Computed values

r2SCAN+rVV10 run on W adatom on Mg(0001) (remark: the adatom is metastable, as it's lower once it enters or rearranges the surface) finished: distance to the nearest Mg atom (at its lowest site) = 2.74 Å, height above the clean surface's outermost atom (at its lowest site) = 1.84 Å, magnitude of its Hirshfeld spin moment (at its lowest site) = 4.22 μB
PBE0-D3(BJ)/SMD//B3LYP-D4 run on acid-hydrolytic rupture of the Si–N linkage of SiF3-N(SiH3)2 (a molecular model of silicon nitride) by H3O⁺ in aqueous media, no extra explicit waters, [etchant] = 1 mol/L, by an associative mechanism (remark: this method missed its lab check; with so few waters the barrier may be far off; ωB97M-V's Si-N barriers are far below those from measured etch rates) finished: Gibbs energy barrier at 25 °C (largest rise from the reactants or any minimum reached first) = 95.1 kJ/mol, log10 of the Eyring rate per bond in s⁻¹ (25 °C, 1 mol/L of etchant) = -3.9
r2SCAN-D4//ωB97X-D3(BJ) run on gas-phase ion-pair formation e⁻ + SbCl2(NEt2) → SbCl(NEt2)⁺ + Cl⁻ + e⁻ (remark: not checked against measurements) finished: thermochemical threshold energy at 0 K = 6.49 eV
RPBE on r2SCAN geometries run on orthorhombic Si2Zr (space group Cmcm), Re-on-Si substitution, lowest-energy inequivalent site, rich limits bounded by the elemental phases or spontaneous vacancy formation, competing compounds not considered (remark: not checked against measurements) finished: solution energy (Zr-rich, Re from bulk Re) = 1.31 eV, solution energy (Si-rich, Re from bulk Re) = 2.14 eV
r2SCAN meta-GGA run on corundum (Al2O3), complex of a Ca-on-Al substitution and a F-on-O substitution, most favourable atomic arrangement for each defect charge (remark: not checked against measurements) finished: transition level above valence band (+1/0) = 0.09 eV, pressure coefficient of the transition level's height above the valence band (+1/0) = -4 meV/GPa, pressure coefficient of the transition level's depth below the conduction band (+1/0) = 53 meV/GPa
HSE06 hybrid DFT run on interstitial H near the interface of monoclinic ZrO2(001) on amorphous SiO2, 6.8 Å into the amorphous SiO2 from interface 2, bonded to 1 O at charge +1, bonded to 1 Si at charge -1 (remark: one site in one model; a metastable level; its depth differs with its charge; this method missed its lab check) finished: transition level above valence band of monoclinic ZrO2 (+1/0) = 4.94 eV, transition level below conduction band of monoclinic ZrO2 (+1/0) = 0.27 eV, transition level above valence band of amorphous SiO2 (+1/0) = 5.54 eV, transition level below conduction band of amorphous SiO2 (+1/0) = 1.93 eV
rev-vdW-DF2 run on MoCl4 adsorbed on Mo(110) precovered with 14.3 Al per nm², 1.12 nm² cell (remark: this method missed its lab check on clean surfaces; it may split as it lands) finished: adsorption energy (negative if bound) = -3.60 eV
r2SCAN on r2SCAN+rVV10 geometries run on fluorinated w-ZnO(10-10), 11.9 F nm⁻², F atom (in C5HF6O2; bonded to C; one of 6 alike) of reacted hexafluoroacetylacetone (enol) (split into C5HF6O2 (on Zn) and H (on O)), surface concentration Γ = 0.75 nm⁻² (remark: the surface is metastable, as it has a lower form; other products may be lower) finished: Bader charge of F (ground state) = -0.65 e, Bader charge of F (with the core hole, counting its charge) = 0.07 e, adsorbate's gain of Bader electrons with the core hole (which overstates the charge transfer) = 0.11, range of the initial-state F 1s shifts over the like atoms (highest less lowest) = 0.16 eV